| Compound | Space group | Case | Theory | Remark | Result |
|---|---|---|---|---|---|
| Pt_Ti defect 5.1 Å beneath the Si/Ti-terminated (210) surface of TiSi | - | axes b < c < a | rev-vdW-DF2 | - | vertical position of Pt above the clean surface's outermost atoms -5.14 angstrom; off-site relaxation distance of platinum 0.08 angstrom; nearest Pt–Si separation 2.50 angstrom; Bader effective charge of Pt -1.05 e; maximum relaxation distance of any host atom 0.06 angstrom |
| breaking of the Si-O bond in Si(OH)F₂-OH with HF₂⁻ as the aqueous etching species | - | 3 further explicit waters, etchant at 1 mol/L, associative path | ωB97M-V/C-PCM//B3LYP-D4 | this method missed its lab check; the change with temperature is unreliable | per-bond log10 TST rate (rate in s⁻¹) for 1 M etchant at T = 80 °C 8.2 |
| bimolecular oxidative-addition reaction between MoCl₄(g) and GeH₄(g) producing MoH(GeH₃)Cl₄(g) | - | - | ωB97X-D3(BJ) | - | Ge···H distance for the cleaved bond in the product 2.25 angstrom; residual Ge···H Mayer bond order in the product after cleavage of that bond 0.05; r_Mo–Ge (new bond, product geometry) 2.60 angstrom; Mo-Ge Mayer BO (bond formed, product) 0.79; r_Mo–H (new bond, product geometry) 1.62 angstrom; Mo-H Mayer BO (bond formed, product) 0.86 |
| SiF₂CH₃/ZrSi₂(021) (c < a < b setting, Si-terminated) | - | - | optB88-vdW//rev-vdW-DF2 | the same calculation in rev-vdW-DF2 missed its lab check | formation energy (gas-phase reference states: CH₄, SiH₄, HF, H₂) -3.49 eV |
| HfN | Fm-3m | interstitial C, C takes a site of N and pushes that atom out, under 1 bar each of CH4 and H2, if no compound forms | RPBE on rescaled r2SCAN geometries | not checked against measurements | log10 of the carbon solubility (atoms per host atom) at 100 °C -60.9; log10 of the carbon solubility (atoms per host atom) at 400 °C -31.1; log10 of the carbon solubility (atoms per host atom) at 800 °C -17.0 |
| GaN | - | Sc_Ga–Nᵢ complex, charge +2, spin 1/2, about Cs symmetry, nucleus: Ga with 4 N at 1.89 to 2.04 Å, 2.04 Å from the atom with the most spin, mean of 2 alike | r2SCAN on HSE06 geometries | the isotropic part lacks core polarization; in a test radical the isotropic part was over 25% off the all-electron value | A_iso(⁶⁹Ga) 45.4 MHz; axial hyperfine coupling constant b of ⁶⁹Ga (with A∥ = a + 2b) 21.3 MHz |
| bare tungsten (110) substrate | - | band of the umbrella of CH3 bonded to C (mixed with the scissor of CH2 bonded to C and Ru; C-C stretch of CH2 bonded to C and Ru; the lower in wavenumber of 2 such; one mode per cell) at the reacting site after the step Ru(dmbd)(CO)3 → Ru(dmbd)(CO)2* + CO* (dmbd = 2,3-dimethylbutadiene), 1.1 nm² cell | rev-vdW-DF2 | not checked against measurements; the product may have lower forms | IR intensity per cell from the dynamic dipole normal to the surface 0.1 km/mol |
| Hf₀.₅Zr₀.₅O₂ in the antipolar Pbca structure with a cation-site Ce doping level of 12.5% | - | clamped to the polar phase's (001) plane at +2% biaxial strain, in its own lowest orientation, one quasi-random Hf14Zr14Ce4O64 cell | r2SCAN+rVV10 | - | effective coordination of Ce atoms 6.8; mean bond length around Ce 2.282 angstrom; effective coordination of Hf atoms 6.8; mean bond length around Hf 2.154 angstrom; effective coordination of Zr atoms 6.8; mean bond length around Zr 2.166 angstrom |
| Ir(CH₂CHCH₂)₃* → Ir(CH₂CHCH₂)₂(CH₂CHCH)* + H* on Ir(100) | - | - | RPBE//rev-vdW-DF2 | - | activation energy from the adsorbed reactant 0.55 eV; E_a,app (from the gas-phase reactant) 0.34 eV |
| H_i near Al₂O₃/In-terminated InP(001) | - | 6.1 Å into the InP from interface 2, the lower cation-terminated (001) face of InP against Al2O3, bonded to 1 P at charge +1, bonded to 1 In at charge -1 | hybrid DFT (HSE06) | one site in one model | net spin magnetic moment in charge state +1 0.00 Bohr magnetons; d_min of the H atom (bond to P, q = +1) 1.422 angstrom; intrinsic atomic orbital charge, H atom, q = +1 -0.03 e |
| cubic SrTiO₃ (Pm-3m) with Sb/(Sb+Ti) = 12.5% (2.1×10²¹ cm⁻³) | - | periodic array of neutral dopants, at the undoped r2SCAN lattice, no spin-orbit coupling | DFT (r2SCAN) | not checked against measurements; forms that distort the whole host were lower | change in energy on doping of the lowest level arising from the conduction band edge splitting 0.190 eV; spectral weight (split conduction band edge, lowest level) 72 %; shift of the second-lowest split CBM level upon doping 0.533 eV; spectral weight of the second-lowest level formed by splitting of the conduction band edge E_c 19 % |
| hydroxylated monoclinic HfO₂(1̄11), with 2.3 terminal OH and 2.3 bridging OH per nm² | - | reaction O-H* + ZnCl2 → O-ZnCl* + HCl (first ligand exchange), 1.31 nm² cell | RPBE//r2SCAN+rVV10 | not checked against measurements | energy of adsorption of the unreacted species (exothermic taken as negative) -0.86 eV; reaction energy after byproduct desorption, relative to the separated reactants 1.15 eV; E_rxn at the preferred site among those considered (non-interacting reactants to non-interacting products) 0.65 eV; reaction energy ΔE from non-interacting reactants to adsorbed products, desorption not included 1.16 eV; ΔE for desorption of the volatile product 0.00 eV |
| C-type Sc₂O₃ | - | Al_Sc–F_O complex, in its lowest form at each charge | hybrid DFT (HSE06) | the supercell may bias an open shell's anisotropy; not checked against measurements | defect level E(+1/0) − E_v, hydrostatic strain with ΔV/V₀ = -1.5% 5.371 eV; defect level E(+1/0) − E_v, hydrostatic strain with ΔV/V₀ = +1.5% 5.332 eV; (+1/0) transition level above the valence band maximum under -2% biaxial (001) in-plane strain, for the lowest-energy orientation 5.338 eV; ε(+1/0) − E_VBM for the lowest-energy orientation under [110] uniaxial stress at -1% strain 5.349 eV; ε(+1/0) − E_VBM for the lowest-energy orientation under [110] uniaxial stress at +1% strain 5.334 eV |
| Ru(EtCp)2 adsorbed on bare cubic TaN(100), distorted | - | coverage 0.65 per nm², intact | r2SCAN+rVV10 | a lower magnetic state wasn't used; partly dissociated, with a bond stretched by over 18%; the thin slab distorts; the surface is metastable, as it has a lower form; a bond of the surface opens | surface deformation energy 2.36 eV; deformation energy of the adsorbate 6.00 eV; ΔE_int of the deformed adsorbate and slab -9.68 eV; E_ads,nl (nonlocal dispersion part of the adsorption energy) -1.08 eV |
| SiH₂I₂* → SiHI₂* + H* over Si-terminated NbSi₂(101̄2) in the presence of 3.9 N(CH₃)₂ per nm² | - | 1.53 nm² cell | harmonic transition-state theory on rev-vdW-DF2 | this method missed its lab check on clean surfaces' barriers; an adsorbed state may be short-lived; it may split as it lands; the surface itself rearranges; the layer rearranges into a higher form than its reference, and a lower one may exist; only an estimate, as no saddle converged | log10 of the forward rate constant in s⁻¹ at 200 °C 7.1; log10 of the forward rate constant in s⁻¹ at 300 °C 8.0; log10 of the forward rate constant in s⁻¹ at 400 °C 8.6 |
| isolated Sn atom on Ru(0001) precovered with 1 ML of fcc-site H | - | - | rev-vdW-DF2 | the same calculation in r2SCAN+rVV10 missed its lab check on metal adatoms | adatom adsorption energy, E_ads = E(slab+atom) − E(slab) − E(atom) -3.491 eV |
| 2H-MoSe₂ | No. 194 | Cd_Mo center | r2SCAN+rVV10 with HSE06 band edges | a charge may not be stable | (+/0) donor level above the valence band 0.14 eV; (+/0) donor level below the conduction band 1.25 eV; (0/-) acceptor level above the valence band 0.30 eV; (0/-) acceptor level below the conduction band 1.09 eV |
| porous OSG (SiCOH) with CH3/Si = 2/3 (Si₂₇C₁₈O₄₅H₅₄ cell) | - | reaction Si-CH3 + HBr → Si-Br + CH4 of one molecule with one Si-CH3 bond, at one 1.84 Å bond picked as typical, with the attacked Si bonded to 3 O and 1 C, and the leaving C to 3 H and 1 Si at angles of 110°, 110° and 112° to the bond, at the transition state | r2SCAN+rVV10 | the glass is a bond-switching model | q_Bader(attacked Si) 3.16 e; AIM charge on the departing carbon atom -0.36 e; net Bader charge on the reacting molecule's Br -0.66 e; transferred-H Bader charge -0.03 e |
| gaseous Ru(iPrCp)2 | - | name: bis(isopropylcyclopentadienyl)ruthenium | binary-encounter-Bethe (BEB) theory on G0W0 levels//ωB97X-D3(BJ) | not checked against measurements | Maxwellian-averaged ionization rate coefficient at an electron temperature of 2 eV 2.8e-15 m³/s; Maxwellian-averaged ionization rate coefficient at an electron temperature of 3 eV 1.6e-14 m³/s; Maxwellian-averaged ionization rate coefficient at an electron temperature of 5 eV 8.5e-14 m³/s; Maxwellian-averaged ionization rate coefficient at an electron temperature of 10 eV 3.8e-13 m³/s |
| the second intermediate in the aqueous cleavage of the Si-Si bond of SiF-Si at a corner of a ten-atom cage cut from silicon and capped with H, as on a (111) face (a cluster model of silicon) by HF2⁻ with NH4⁺ | - | 3 further explicit waters, etchant at 1 mol/L, its parts already together, associative path; at this point: with the bond broken and a new group on the center | ωB97M-V/SMD//B3LYP-D4 | - | WBI(Si–Si_leaving) 0.04; central Si atomic charge (IAO) 1.13 e; IAO partial charge of the leaving silicon atom -0.24 e |
| reaction 2 PtF6(g) + SiH2I2(g) → Pt2Si(s) + 6 F2(g) + H2(g) + I2(g) | - | - | CCSD(T) with measured sublimation enthalpies and rev-vdW-DF2's formation energy of the solid | - | reaction enthalpy ΔH at T = 298 K 10.39 eV |
| NH₃ on NH-precovered Rh(211) (9.4 NH/nm²) | - | 1.07 nm² cell | RPBE//rev-vdW-DF2 | the same calculation in rev-vdW-DF2 missed its lab check on clean surfaces; it binds differently on the clean surface | E_ads − E_ads(clean surface), positive if weaker 0.51 eV |
| reaction Al(CH3CH(CH2)CH3)2(iPr-amd)* → Al(CH3CH(CH2)CH3)2* + iPr-amd* on Al-terminated NiAl(100) | - | iPr-amd: N,N'-diisopropylacetamidinate | harmonic transition-state theory on rev-vdW-DF2 | this method missed its lab check on barriers | log10 of the forward rate constant in s⁻¹ at 200 °C 11.5; log10 of the forward rate constant in s⁻¹ at 300 °C 11.9; log10 of the forward rate constant in s⁻¹ at 400 °C 12.1; log10 of the reverse rate coefficient in s⁻¹ per surface site at 300 °C, for unit coverages of the reacting species 0.7; log10 of the reaction probability per gas-surface collision at 300 °C 0.0 |
| amorphous indium gallium zinc oxide with an atomic ratio of In:Ga:Zn = 2:3:1 | - | Ga atom (bonded to 5 O; to 4 O without the defect; 3.72 Å from the defect) at interstitial H (charge +1; as a hydroxyl; nearest metals Ga at 2.5 Å, In at 2.7 Å, In at 2.9 Å, Zn at 3.1 Å and Ga at 3.1 Å) | DFT (r2SCAN) | such values missed their lab check; a learned potential made the glass | NQCC C_Q for Ga-71 10.7 MHz; quadrupolar asymmetry 0.84 |
| Ni₂Al₃ | No. 164 | diffusion of interstitial S, at rest S takes a site of Ni and pushes that atom out | RPBE on rescaled r2SCAN geometries | not checked against measurements; the lowest interstitial has a host atom off its site, which may take a high barrier to reach; in the undisturbed crystal it would dissolve less, bind to vacancies more strongly and perhaps move faster; reaching this path from the most stable site may cost more | 3D migration energy barrier E_m without zero-point correction 2.47 eV; activation energy for three-dimensional migration including r2SCAN zero-point energy 2.47 eV |
| thermal ALD of Ti5Si3 on Si/Ti-terminated Ti5Si3(0001) from Ti(N(CH3)2)2Cl2, then SiHCl3, then H2 | - | doses: 10 Pa for 2 s then 100 Pa for 10 s then 100 Pa for 10 s, with 5 s purges | a mean-field microkinetic model on optB88-vdW//rev-vdW-DF2 (worse than guessing on published processes) | this model missed its lab check; growth from the precursor alone may be false; the model has no sink for the precursor's carbon, so any that stays limits growth; some by-products' volatility is assumed; no growth of Ti5Si3, with solid TiCl3 favoured; that may be false, as this functional puts deposition too far uphill | net Si deposition per ALD cycle at 100 °C 0.00 atoms/nm²; net Ti deposition per ALD cycle at 100 °C 0.00 atoms/nm² |
| gaseous Hf(OiPr) | - | name: isopropoxohafnium | binary-encounter-Bethe (BEB) theory on G0W0 levels//ωB97X-D3(BJ) | not checked against measurements | Maxwellian-averaged ionization rate coefficient at an electron temperature of 2 eV 3.1e-15 m³/s; Maxwellian-averaged ionization rate coefficient at an electron temperature of 3 eV 1.3e-14 m³/s; Maxwellian-averaged ionization rate coefficient at an electron temperature of 5 eV 4.7e-14 m³/s; Maxwellian-averaged ionization rate coefficient at an electron temperature of 10 eV 1.6e-13 m³/s |
| substrate-free Hf₀.₅Zr₀.₅O₂ film 6 cation layers thick, cut parallel to the (100) plane of the antipolar Pbca crystal | - | indexed on a 10.0 × 5.2 × 5.1 Å cell, Hf and Zr in alternate planes, with 3 H2O taken up on each face per 27 Å² cell | r2SCAN on r2SCAN+rVV10 geometries | the same calculation in r2SCAN+rVV10 missed its lab check; the bare film is only metastable | binding energy per adsorbed H₂O relative to the pristine film (negative for favorable binding) -1.364 eV |
| GaP | - | Hᵢ center, charge -1 | HSE06 (partly with r2SCAN force constants) + T-matrix | not checked against measurements; the defect's scattering is probably a little low; a charged defect's resonance can depend on the cell's size | frequency of the lowest phonon-scattering resonance, sharp or broad, determined from scattering phase shifts 2.0 THz |
| Ni(CH₂CHCH₂)₂* → Ni(CH₂CHCH₂)(CH₂CCH₂)* + H* over Si-terminated NiSi₂(111) in the presence of 5.2 CH₂CHCH₂ per nm² | - | 1.15 nm² cell | harmonic transition-state theory on r2SCAN+rVV10//rev-vdW-DF2 | the same calculation in rev-vdW-DF2 missed its lab check on clean surfaces' barriers; the layer has a lower arrangement that the search missed; the surface itself rearranges; the search may have missed a lower arrangement of the layer; may be too fast, as any rise to the separated fragments isn't counted | base-10 logarithm of the reaction probability per incident gas molecule at 300 °C, if not blocked by the layer -19.8 |
| AlN | - | Y_Al–Zr_Al complex, in its lowest form at each charge | hybrid DFT (HSE06) | not checked against measurements | defect relaxation volume for q = 0 21.5 Å3; formation energy sensitivity to equibiaxial tensile strain in the (001) plane for the defect with charge 0, ∂E_form/∂ε -589 meV/%; lowest slope of formation energy vs. tensile strain among defect orientations, uniaxial stress along [100], charge 0 -230 meV/%; strain derivative of the defect formation energy for uniaxial stress along [100] (tensile strain positive), charge state 0, maximum over defect orientations -199 meV/% |
| atomic N adlayer on the Si-terminated TaSi₂(101̄2) surface | - | 4.9 N atoms/nm² | BEEF-vdW on rescaled rev-vdW-DF2 geometries | the same calculation in rev-vdW-DF2 missed its lab check on pure metals | average N adsorption energy referenced to gaseous NH₃ less 3/2 H₂, negative if exothermic -0.16 eV |